{"compound": "4H-silicon carbide", "system": "Sc(Si), 4H polytype, quasicubic silicon site, -1 charge state", "method": "PBEsol (partly with r2SCAN force constants) + T-matrix", "remark": "not checked against measurements; the defect's scattering is probably a little low; a charged defect's resonance can depend on the cell's size; from a small supercell, whose images affect the defect strongly", "lowest phonon scattering resonance frequency (sharp or broad) from phase-shift analysis [THz]": 5.2}
{"compound": "alpha-gallium(III) oxide", "system": "H(i), defect charge of +1", "method": "r2SCAN + T-matrix", "remark": "not checked against measurements; the defect's scattering is probably a little low; a charged defect's resonance can depend on the cell's size", "lowest phonon scattering resonance frequency (sharp or broad) from phase-shift analysis [THz]": 4.1}
{"compound": "germanium (Ge)", "system": "Nb(Ge), charge 0, spin moment 1 μB, Nb off-site after relaxation, vacancy–interstitial-like geometry", "method": "r2SCAN + T-matrix", "remark": "not checked against measurements; leaves out scattering by the defect's spin or reorientation; rough, as its electronic state depends on the k-points", "lowest phonon scattering resonance frequency (sharp or broad) from phase-shift analysis [THz]": 1.6}
{"compound": "indium gallium zinc oxide (ZnInGaO4)", "space_group": "R3m", "system": "As(O), ordered cell, site: O, coordination: 1 Ga + 3 Zn, defect charge: 0, unpaired electrons: 1", "method": "r2SCAN + T-matrix", "remark": "not checked against measurements; leaves out scattering by the defect's spin or reorientation; the real, disordered material conducts heat much less well", "lowest phonon scattering resonance frequency (sharp or broad) from phase-shift analysis [THz]": 1.7}
{"compound": "c-boron nitride", "system": "Si(N), defect charge of -1", "method": "r2SCAN + T-matrix", "remark": "not checked against measurements; the defect's scattering is probably a little low; a charged defect's resonance can depend on the cell's size", "lowest phonon scattering resonance frequency (sharp or broad) from phase-shift analysis [THz]": 13}
{"compound": "aluminum nitride (AlN)", "system": "Zn(i), neutral charge state", "method": "HSE06 (partly with r2SCAN force constants) + T-matrix", "remark": "not checked against measurements", "lowest phonon scattering resonance frequency (sharp or broad) from phase-shift analysis [THz]": 2.5}
{"compound": "m-hafnia", "system": "oxygen monovacancy (V_O), threefold O site, neutral", "method": "r2SCAN + T-matrix", "remark": "not checked against measurements; the host's anharmonic force constants fit less well than usual; a lower structure may have been missed; this charge state may not be the stable one", "lowest phonon scattering resonance frequency (sharp or broad) from phase-shift analysis [THz]": 3.0}
{"compound": "indium(III) phosphide (InP)", "system": "Al(In), neutral charge state", "method": "HSE06 (partly with r2SCAN force constants) + T-matrix", "remark": "not checked against measurements", "lowest phonon scattering resonance frequency (sharp or broad) from phase-shift analysis [THz]": 3.2}
{"compound": "cubic BAs", "space_group": "F-43m", "system": "interstitial Zn, charge +2", "method": "r2SCAN + T-matrix", "remark": "not checked against measurements", "lowest phonon scattering resonance frequency (sharp or broad) from phase-shift analysis [THz]": 3.9}
{"compound": "α-aluminum oxide", "system": "Fe(i), neutral defect with 2 unpaired electrons", "method": "HSE06 (partly with r2SCAN force constants) + T-matrix", "remark": "not checked against measurements; leaves out scattering by the defect's spin or reorientation", "lowest phonon scattering resonance frequency (sharp or broad) from phase-shift analysis [THz]": 2.9}
{"compound": "gallium(III) arsenide (GaAs)", "system": "Er(Ga), neutral charge state", "method": "HSE06 (partly with r2SCAN force constants) + T-matrix", "remark": "not checked against measurements; from a small supercell, whose images affect the defect strongly", "lowest phonon scattering resonance frequency (sharp or broad) from phase-shift analysis [THz]": 1.4}
{"compound": "silicon (Si)", "system": "O(Si), defect charge -1, 1 unpaired spin, O shifted off its lattice site, akin to an interstitial-vacancy complex", "method": "r2SCAN + T-matrix", "remark": "not checked against measurements; leaves out scattering by the defect's spin or reorientation", "lowest phonon scattering resonance frequency (sharp or broad) from phase-shift analysis [THz]": 2.9}
{"compound": "MgO", "space_group": "Fm-3m", "system": "Pt on Mg's site, neutral, 2 unpaired electrons", "method": "HSE06 (partly with r2SCAN force constants) + T-matrix", "remark": "not checked against measurements; leaves out scattering by the defect's spin or reorientation", "lowest phonon scattering resonance frequency (sharp or broad) from phase-shift analysis [THz]": 3.4}
{"compound": "gallium(III) nitride (GaN)", "system": "Bi(Ga), neutral charge state", "method": "r2SCAN + T-matrix", "remark": "not checked against measurements", "lowest phonon scattering resonance frequency (sharp or broad) from phase-shift analysis [THz]": 2.1}
{"compound": "rutile stannic oxide", "system": "Au(Sn), defect charge of +1", "method": "PBEsol (partly with r2SCAN force constants) + T-matrix", "remark": "not checked against measurements; the defect's scattering is probably a little low; a charged defect's resonance can depend on the cell's size", "lowest phonon scattering resonance frequency (sharp or broad) from phase-shift analysis [THz]": 3.9}
{"compound": "c-indium(III) oxide", "system": "C(O), +4 charge state, C relaxes to an interstitial-like position next to the vacated site", "method": "HSE06 (partly with r2SCAN force constants) + T-matrix", "remark": "not checked against measurements; the defect's scattering is probably a little low; a charged defect's resonance can depend on the cell's size; the change in the bonds probably reaches beyond the atoms calculated; rough, as an atom is too loosely held to be harmonic", "lowest phonon scattering resonance frequency (sharp or broad) from phase-shift analysis [THz]": 2.3}